* ZnInGaO4 (R3m), Sn on Ga's site, ordered model, charge +1: DFT-HSE06 (remark: its small supercell probably lowers the symmetry) on-site force constant of Sn (softest direction) 30.5 eV/Å², on-site force constant of Sn (intermediate direction) 30.5 eV/Å², on-site force constant of Sn (stiffest direction) 31.5 eV/Å²
* zinc monoselenide (ZnSe), tin substitutional on zinc (Sn_Zn), charge +2: DFT-r2SCAN on-site force constant of Sn (in any direction) 11.7 eV/Å²